Calculations on the NbSi2(10-12) surface reaction CH3* → CH2* + H* (Si-terminated slab, 11.7 at./nm² of preadsorbed Si) (cell cross-section 1.53 nm^2) with RPBE//rev-vdW-DF2 (remark: not checked against measurements; the layer has a lower arrangement that the search missed) yield a reaction energy for separately adsorbed reactants and products of -0.07 eV.
Calculations on the surface step Al(C2H5)3Cl* + RuCl(CO)3* → Al(C2H5)2Cl* + Ru(C2H5)Cl(CO)3* on the Al/Ru-terminated (110) face of RuAl with rev-vdW-DF2 (remark: this method puts whole depositions too far uphill; a bond is so stretched that an adsorbate may be little more than its pieces; a ligand is bound by another atom than usual) yield a reaction energy for separately adsorbed reactants and products of -1.08 eV.
Calculations on the reaction SiH3* + H* → SiH4(g) (recombinative desorption) at an adatom and the nearest rest atom (N-SiH3 and In-H) on InN(0001)-(2×2) with N_ad atoms on an otherwise H-covered surface (periodic surface cell, 1.30 nm²) with RPBE//r2SCAN+rVV10 (remark: not checked against measurements; a structure isn't fully relaxed; the reference surface relaxed to a lower form) yield an E_rxn to fully separated products of 2.39 eV and an energy of desorption of the gaseous product of -0.06 eV.
Calculations on the reaction Al(CH3CH(CH2)CH3)(iPr-amd)* → Al(iPr-amd)* + CH3CH(CH2)CH3* on Al/Cu-terminated η2-CuAl(001) (axes b < c < a) (iPr-amd: N,N'-diisopropylacetamidinate) with optB88-vdW//rev-vdW-DF2 (remark: this method puts whole depositions too far uphill) yield a reaction energy for separately adsorbed reactants and products of 0.52 eV.
Calculations on the reaction Ir(EtCp)* → Ir* + (EtCp)* on Ir(100) with rev-vdW-DF2 (remark: this method puts whole depositions too far uphill) yield a reaction energy for separately adsorbed reactants and products of -0.03 eV.
Calculations on the ligand transfer F* + SiF2Cl2 → Cl* + SiF3Cl, which hands Cl to a top Hf atom (originally bonded to 5 F and 3 O) on fluorinated (-111)-oriented slab of monoclinic HfO2 with 18.3 × 10¹⁴ fluorine atoms per cm² (1.31 nm^2 surface supercell) with rev-vdW-DF2//r2SCAN+rVV10 (remark: not checked against measurements; other bonds change too; the product has a lower form; the starting site has a lower form; the surface is metastable, as it has a lower form) yield a reaction energy ΔE = E(separated products) − E(separated reactants) of 0.75 eV and a ΔE_des of the gaseous product of 0.60 eV.
With rev-vdW-DF2, we obtain for the elementary step cyclo[CCHCHCHCHCH]* → cyclo[CCCHCHCHCH]* + H* on the Pt(111) surface (remark: not checked against measurements) a reaction energy for separately adsorbed reactants and products of 0.05 eV.
With optB88-vdW//rev-vdW-DF2, we obtain for the reaction cyclo[CCCHCHCH]* → CCHCHCHC* on Al-terminated D023-ZrAl3(110) (remark: not checked against measurements) a reaction energy for separately adsorbed reactants and products of 0.51 eV.
Calculations on the etch step ClF3(g) → Cl (on 1 Ta) + 3 F (each on 1 Ta) (ClF3 breaking its Cl-F bond) on bare cubic TaN(100), distorted (1.54 nm^2 surface supercell) with r2SCAN+rVV10 (remark: not checked against measurements; its electronic state is in doubt; the ideal slab's distortion is peculiar to this cell) yield an energy of the product relative to the separated reactants of -15.65 eV.
Calculations on the reaction CH3CH(CH3)O* → CH3CH(CH2)O* + H* on Si/Ti-terminated C54-TiSi2(131) (axes a < b < c) with r2SCAN+rVV10//rev-vdW-DF2 (remark: not checked against measurements) yield a reaction energy for separately adsorbed reactants and products of 0.14 eV.
Calculations on the reaction O-Y(MeCp)2* + O3 → O-Y(MeCp)(MeCpO3)* (oxidant's insertion; following O-H* + Y(MeCp)3 → O-Y(MeCp)2* + MeCpH; the grafted Y is bonded to one O and one OH of the surface) on α-cristobalite SiO2(101) with 4.9 single silanols per nm² (1.63 nm² cell) with HSE06-D3(BJ)//r2SCAN+rVV10 (remark: not checked against measurements) yield an E(product) − E(separated reactants) of -1.25 eV.
With RPBE//r2SCAN+rVV10, we obtain for the reaction Cl* + H* → HCl(g) (recombinative desorption) at two top atoms that face each other across a trough (Ga-Cl and As-H) on GaAs (110) surface, otherwise clean (periodic surface cell, 1.35 nm²) (remark: not checked against measurements) an E_rxn to fully separated products of 0.52 eV.
Calculations on the reaction Si-O + CH3OH → Si-OCH3 + H-O of one molecule with one Si-O bond in a-SiO2 with OH:Si = 1:6 (Si36O75H6 cell) (single typical site: bond length 1.64 Å, Si under attack with 4 O neighbors, departing O with 2 Si neighbors and a bond angle of 132°) with PBE0-D3(BJ) on r2SCAN+rVV10 geometries (remark: the same calculation in r2SCAN+rVV10 missed its lab check on reaction energies; the glass is a bond-switching model; includes a lasting rearrangement of the glass) yield a product-state energy with the free molecule plus empty glass as the zero of energy (negative = more stable) of 0.81 eV.
With RPBE//rev-vdW-DF2, we obtain for dissociation of adsorbed CH3N(CH2)CH2CH2N(CH3)CH3 into CH3N(CH)CH2CH2N(CH3)CH3* and H* on Al-terminated Ni2Al3(10-11) (remark: not checked against measurements) a reaction energy for separately adsorbed reactants and products of 0.14 eV.
Calculations on the CH2CCN* → CH2CC* + N* step on a θ-CuAl2(101) slab with mixed Al/Cu termination with RPBE//rev-vdW-DF2 (remark: not checked against measurements; the surface itself rearranges) yield a reaction energy for separately adsorbed reactants and products of -0.27 eV.
With RPBE//rev-vdW-DF2, we obtain for HCOOH* + Cl* → HCOO* + HCl* over Ru(0001) at an Cl precoverage of 5.9 per nm² (cell cross-section 1.02 nm^2) (remark: not checked against measurements) a reaction energy for separately adsorbed reactants and products of 0.43 eV.
Calculations on *CH3C(N)NCH2O → *CH3C(N)NCH2 + *O over Cu(111) with rev-vdW-DF2 (remark: not checked against measurements) yield a reaction energy for separately adsorbed reactants and products of 0.56 eV.
Calculations on the reaction Y-O + NH3 → Y-NH2 + H-O of one molecule with one Y-O bond in amorphous Y2O3 (at one 2.21 Å bond picked as typical, with the attacked Y bonded to 6 O, and the leaving O to 4 Y at angles of 94°, 106° and 132° to the bond) with r2SCAN on r2SCAN+rVV10 geometries (remark: the same calculation in r2SCAN+rVV10 missed its lab check on reaction energies; a learned potential made the glass; other bonds change too; the search is unsure in glasses with a metal; the attacked bond doesn't fully break; includes a lasting rearrangement of the glass) yield a product-state energy with the free molecule plus empty glass as the zero of energy (negative = more stable) of 1.73 eV.
Calculations on dissociation of adsorbed SiBrI into SiBr* and I* on Si-terminated Mo5Si3(110) with r2SCAN+rVV10//rev-vdW-DF2 (remark: not checked against measurements) yield a reaction energy for separately adsorbed reactants and products of -0.68 eV.
With rev-vdW-DF2, we obtain for *CH2F2 → *CHF2 + *H over Rh(100) (remark: not checked against measurements) a reaction energy for separately adsorbed reactants and products of -0.31 eV.
With HSE06-D3(BJ)//r2SCAN+rVV10, we obtain for the etch step (*N)2TiF2 + HF(g) + H2O(g) → (*N)TiF3 + *NH + H2O(g) (HF breaking the Ti-N back bond, with H2O as the proton's relay; once the site has reacted with 1 HF; Ti in place of the reacting Si atom; the site also has a dative bond to *NH2) on β-Si3N4(0001) with 6.0 × 10^14 cm⁻² NH2 and 6.0 × 10^14 cm⁻² NH (1.50 nm^2 surface supercell) (remark: not checked against measurements) a reaction energy ΔE = E(separated products) − E(separated reactants) of -0.72 eV and a reaction energy to the adsorbed products, referenced to the separated reactants, excluding desorption of -1.22 eV.
Calculations on the reaction Si-H + HBr → Si-Br + H2 of one molecule with one Si-H bond in hydrogenated amorphous silicon carbonitride (a-SiCN:H, 21 at.% H, Si46N32C26H28 cell) (search over bonds of this kind, lowest result) with rev-vdW-DF2 on r2SCAN+rVV10 geometries (remark: the same calculation in r2SCAN+rVV10 missed its lab check on reaction energies; the glass is a bond-switching model; this glass's gap and easiest reactions may be those of defects) yield a reaction energy ΔE (from the isolated molecule and bare glass, byproduct released as gas, negative if favorable) of -1.14 eV.
With RPBE//r2SCAN+rVV10, we obtain for the reaction SnH2* → SnH* + H* (decomposition of an adsorbed fragment; the group's H moves to a surface Ge atom that is bonded to its site) bridging neighbouring atoms of two dimers in one row (Si and Si) on otherwise clean 2×1 surface of fully strained Si0.5Ge0.5(001) on Si, in-plane strain −2.0% (periodic surface cell, 2.36 nm²) (remark: not checked against measurements; one random arrangement of the alloy) a reaction energy to the product at the most stable site found of -0.37 eV.
With RPBE//rev-vdW-DF2, we obtain for the fragmentation of adsorbed Ni(PF3)4 into Ni(PF3)3 and PF3 adspecies on Al-terminated NiAl(100) (remark: this method puts whole depositions too far uphill) a reaction energy for separately adsorbed reactants and products of -1.95 eV.
With PBE0-D3(BJ) on r2SCAN+rVV10 geometries, we obtain for the reaction In-O + HBr → In-Br + H-O of one molecule with one In-O bond in In2O3 in non-crystalline form (one scissile bond of 2.07 Å chosen for a low-energy transition state and product, 5 O around the attacked In, 3 In around the leaving O at 93° and 115° to the scissile bond) (remark: the same calculation in r2SCAN+rVV10 missed its lab check on reaction energies; a learned potential made the glass; other bonds change too; the search is unsure in glasses with a metal; the molecule splits at another bond first; the attacked bond doesn't fully break) a product-state energy with the free molecule plus empty glass as the zero of energy (negative = more stable) of -0.68 eV.
Calculations on the reaction Sc(MeCp)* → Sc* + (MeCp)* on Sc/Si-terminated ScSi(010) (axes c < a < b) with optB88-vdW//rev-vdW-DF2 (remark: this method puts whole depositions too far uphill) yield a reaction energy for separately adsorbed reactants and products of 0.63 eV.
With r2SCAN on r2SCAN+rVV10 geometries, we obtain for the reaction Si-O + H2 → Si-H + H-O of one molecule with one Si-O bond in Si4O5N2 in non-crystalline form (search over bonds of this kind, lowest result) (remark: the same calculation in r2SCAN+rVV10 missed its lab check on reaction energies; a learned potential made the glass) a product-state energy with the free molecule plus empty glass as the zero of energy (negative = more stable) of -0.08 eV.
With rev-vdW-DF2, we obtain for the dissociation of adsorbed SiBr2Cl2 into adsorbed SiBrCl2 and adsorbed Br on the Si-terminated (021) surface of ZrSi2 (c < a < b setting) (remark: not checked against measurements) a reaction energy for separately adsorbed reactants and products of -1.82 eV.
With rev-vdW-DF2 on r2SCAN+rVV10 geometries, we obtain for the reaction Ga-O + NH3 → Ga-NH2 + H-O of one molecule with one Ga-O bond in Ga2O3 in non-crystalline form (one representative bond, d(Ga–O) = 2.01 Å, forming ∠Ga–O–Ga = 112° and 136°, attacked Ga bound to 6 O, leaving O to 3 Ga) (remark: the same calculation in r2SCAN+rVV10 missed its lab check on reaction energies; a learned potential made the glass; other bonds change too; the search is unsure in glasses with a metal; includes a lasting rearrangement of the glass) a product-state energy with the free molecule plus empty glass as the zero of energy (negative = more stable) of 1.70 eV.
Calculations on the reaction SiH3* → SiH2* + H* (further dissociation; following SiH4 → SiH3* + H*; the grafted Si is bonded to three Ta of the surface) on bare Ta(110) surface (periodic surface cell, 1.23 nm²) with r2SCAN+rVV10 (remark: not checked against measurements) yield an energy of reaction of -0.59 eV and a reaction energy to the product at the most stable site found of -1.08 eV.
With optB88-vdW//rev-vdW-DF2, we obtain for the reaction SiBrCH3* → SiCH3* + Br* on W(110) (remark: not checked against measurements) a reaction energy for separately adsorbed reactants and products of -4.02 eV.
With RPBE//r2SCAN+rVV10, we obtain for the etch step H2O2(g) → H2O (near the surface, with no covalent bond to it) + O (on the site's neighbour Si and a further Si), with the surface's Si-Si parted (the first reaction of H2O2 near the Si-Si back bond of (*Si)2(*SiH)SiH; biaxially strained by -2%) on Si(100)-(2×1), with one H on each dimer atom (1.14 nm² cell) (remark: not checked against measurements; a structure isn't fully relaxed) an energy change on forming the product from the separated reactants of -1.97 eV.